Simulation summary

crystal  space group  method  result
Zr4PdHg  P4/mmm  r2SCAN+SOC  mean density of states in a window of roughly ±0.2 eV centred on E$_{F}$ 0.723 states/eV per atom
Ba$_{3}$La$_{4}$O$_{9}$  #148  r2SCAN+rVV10  mean atomic volume 19.7 A^3/atom